Calculated properties

[r2SCAN on HSE06 geometries] beta-silicon nitride (space group P63/m), interstitial O atom, charge +1, spin 1/2, about C1 symmetry, nucleus: N with 3 Si at 1.75 Å, 2.72 Å from the atom with the most spin (remark: in a test radical the isotropic part was over 25% off the all-electron value): isotropic ¹⁴N hyperfine coupling a = 8.52 MHz, axial ¹⁴N hyperfine coupling b (A∥ = a + 2b) = 4.32 MHz
[hybrid DFT (HSE06)] wurtzite GaN (space group P63mc), Na on Ga's site, charge -1, spin 1/2, about Cs symmetry, nucleus: N with 3 Ga at 1.94 to 1.95 Å and 1 Na at 2.26 Å, with the most spin: isotropic ¹⁴N hyperfine coupling a = 27.4 MHz, axial ¹⁴N hyperfine coupling b (A∥ = a + 2b) = 37.1 MHz, quadrupole coupling eQVzz/h of ¹⁴N = 4.14 MHz, field-gradient asymmetry η = 0.03, net spin on the atom (in its Voronoi cell) = 0.791 electrons, net s spin on the atom (in its PAW sphere) = 0.020 electrons
[PBEsol on HSE06 geometries] wurtzite aluminum nitride (space group P63mc), Al-site C, charge -2, spin 1/2, about Cs symmetry, nucleus: N with 4 Al at 1.80 to 2.16 Å, 2.78 Å from the atom with the most spin (remark: this charge is never the stable one): isotropic ¹⁴N hyperfine coupling a = 12.5 MHz, axial ¹⁴N hyperfine coupling b (A∥ = a + 2b) = 2.66 MHz, quadrupole coupling eQVzz/h of ¹⁴N = -0.33 MHz, net spin on the atom (in its Voronoi cell) = 0.053 electrons
[hybrid DFT (HSE06)] sinoite (disilicon dinitride oxide), Si-site Cu, charge -1, spin 1, about C1 symmetry, nucleus: N with 2 Si at 1.67 Å and 1 Cu at 1.87 Å, 1.87 Å from the atom with the most spin: isotropic ¹⁴N hyperfine coupling a = 8.46 MHz, axial ¹⁴N hyperfine coupling b (A∥ = a + 2b) = 4.67 MHz, quadrupole coupling eQVzz/h of ¹⁴N = -1.74 MHz, field-gradient asymmetry η = 0.30, net spin on the atom (in its Voronoi cell) = 0.185 electrons, net s spin on the atom (in its PAW sphere) = 0.008 electrons
[PBEsol on HSE06 geometries] argutite (germania), O-site N, charge 0, spin 1/2, about C2v symmetry, nucleus: N with 3 Ge at 1.91 to 1.93 Å, part of the defect and with the most spin: isotropic ¹⁴N hyperfine coupling a = 24.1 MHz, axial ¹⁴N hyperfine coupling b (A∥ = a + 2b) = 37.2 MHz, quadrupole coupling eQVzz/h of ¹⁴N = 2.94 MHz, net spin on the atom (in its Voronoi cell) = 0.790 electrons
[DD-PBE0 on HSE06 geometries] h-boron nitride, H–H defect pair (H(i)–H(i)), at the measured lattice, charge -1, spin 1/2, about C2h symmetry, nucleus: N with 3 B at 1.43 to 1.50 Å, 2.14 Å from the atom with the most spin, mean of 2 alike (remark: this charge is never the stable one): isotropic ¹⁴N hyperfine coupling a = -0.73 MHz, axial ¹⁴N hyperfine coupling b (A∥ = a + 2b) = 0.86 MHz, quadrupole coupling eQVzz/h of ¹⁴N = -0.54 MHz, net spin on the atom (in its Voronoi cell) = 0.010 electrons